- strontium manganese fluoride (SrMn2F6) (C2/m): r²SCAN (remark: not the ground state) lattice constant a 10.77 Å, lattice constant b 4.082 Å, lattice constant c 7.472 Å
- Zr3VS8 (R-3m): r2SCAN+D3(BJ) formation energy -1.62 eV per atom
- Cs3RbBr4F4 (Amm2): r2SCAN+D4 energy of mixing from RbBrF and CsBrF in the I4/mmm structure 5.683 meV/atom
- gallium aluminum selenide (GaAl4Se7) (Pmn21), neutral Al-on-Se antisite defect (Al_Se) (site 1 of 4), 24 atoms/cell: LDA density of states within about 0.4 eV of the Fermi level 0.144 states/eV per atom
- indium gallium aluminum arsenide (In2GaAlAs4) (P3m1): r²SCAN lattice constant a 4.153 Å, lattice constant c 13.71 Å
- sodium thallium iodide (Na4TlI5) (Immm), (010) surface plane, film 13.2 angstroms in thickness: HISS+SOC (remark: doubtful: the step to a band edge, which was taken from another method's bands, may not hold here) ionization potential 6.20 eV
- ordered ZnS0.8Te0.2 (I-4): PBEsol+D3 (remark: doubtful: it includes the strain energy of another functional's geometry) formation energy -0.69 eV per atom
- gallium aluminum antimonide (Ga5Al2Sb7) (I-4m2), As-for-Sb substitution (As_Sb) (site 4 of 4), 1 in every 14 substituted: r²SCAN substitution energy -0.25 eV
- potassium sodium ruthenium oxide (KNaRu2O6) (C2/c): HSE (remark: not the ground state) lattice constant a 8.146 Å, lattice constant b 13.59 Å, lattice constant c 7.016 Å
- chromium carbide (Cr23C6) (Fm-3m), B-for-C substitution (B_C), 1 in every 6 substituted: r²SCAN substitution energy -0.23 eV
- potassium sodium copper sulfide (K3NaCu4S4) (C2/m): r²SCAN volume 20.6 Å³ per atom
- intermetallic YScPd2, (110) film, ca. 7 Å thick, outermost palladium exchanged for platinum: r²SCAN density of states within about 0.2 eV of the Fermi level 0.637 states/eV per atom
- Ga2AsBi (I-42d), (110) surface plane, film 19.1 angstroms in thickness: GGA-PBEsol surface energy 0.54 J/m²
- AuCuSeS3 (P21/m), (001) surface plane, film 22.9 angstroms in thickness: MS0 electron affinity 4.31 eV
- intermetallic Pt6Ni5Al (C2/m), (100) surface plane, film 19.4 angstroms in thickness: r²SCAN (remark: doubtful: it includes the strain energy of another functional's geometry) surface energy 1.72 J/m²
- Ga2Al3BN6 (R3), neutral Al-on-B antisite defect (Al_B), 48 atoms/cell: HSE mean outward shift of the defect site's first shell of neighbours 0.221 Å, largest shift of a host atom 0.229 Å
- HfZrSSe3 (Cm), sheet, 2 ML: HSE06+D3 mean distance to the nearest neighbour 2.600 Å, height between the outermost atoms 9.472 Å, mean spacing of the layers 6.311 Å
- Ti4AgC3 (P63/mmc): HSE12 density of states within about 0.4 eV of the Fermi level 0.261 states/eV per atom
- CdZn7S6Te2 (P3m1): GGA-PBEsol shear modulus (Hill average) 27.93 GPa, Young's modulus (Hill average) 73.39 GPa, elastic constant C11 104.6 GPa, elastic constant C12 48.21 GPa, elastic constant C13 40.58 GPa
- intermetallic AuSn4 (I41/a), (110) surface plane, film 4.4 angstroms in thickness: BEEF-vdW (remark: doubtful: it includes the strain energy of another functional's geometry) surface energy 0.40 J/m²
- Cr3Si-type V3Ge, Na-for-Ge substitution (Na_Ge), 1 in every 8 substituted: r2SCAN+SOC substitution energy 6.06 eV
- tantalum tungsten boride (Ta2WB2) (P4/mbm), (100) surface plane, film 18.2 angstroms in thickness: AM05 calculated band gap 0.00 eV
- Sr2MgTeO6 (C2/m): HSE lattice constant a 9.685 Å, lattice constant b 5.593 Å, lattice constant c 5.626 Å
- ordered Rb0.5K2.5P (P3m1), (11-20) surface plane, film 14.1 angstroms in thickness: r²SCAN calculated smallest direct gap 0.245 eV
- Nb3V2C2N3 (P3m1), neutral vanadium-site vacancy (v_V) (next to 3 C and 3 N), 40 atoms/cell: r2SCAN+SOC density of states within about 0.4 eV of the Fermi level 0.411 states/eV per atom
- gallium sesquisulfide (Ga2S3) (Cm), (010) surface plane, film 5.5 angstroms in thickness: WC calculated band gap 1.24 eV [experiment: bulk Ga2S3 (α, monoclinic, Cc): optical gap = 3.44 eV]
- zirconium titanium nickel antimonide (Zr2TiNi4Sb4) (I-42m), neutral Ti-on-Ni antisite defect (Ti_Ni), 33 atoms/cell: r2SCAN+rVV10 (remark: doubtful) net spin moment of the cell 0.222 μB, largest spin moment on one atom 0.541 μB
- K2TaBr4I2 (I4/mmm): vdW-DF2 volume 36.8 Å³ per atom
- In3Ga4P4As3 (R3m), Sn substituting for P (next to 4 In), 1 in 12: HSE (remark: doubtful: it includes the strain energy of another functional's geometry) substitution energy 2.16 eV
- intermetallic V2MnRu3 (P4/mmm): r²SCAN (remark: not the ground state) density of states within about 0.2 eV of the Fermi level 0.593 states/eV per atom, spin polarisation near the Fermi level 21.65 %, largest spin moment on one atom 3.973 μB
- intermetallic BaNi3Zn2 (P6/mmm), Ga-for-Zn substitution (Ga_Zn), 25% Ga-doped: WC density of states within about 0.4 eV of the Fermi level 0.497 states/eV per atom
- YHOS (P21/m): r²SCAN lattice constant a 5.456 Å, lattice constant b 3.923 Å, lattice constant c 6.329 Å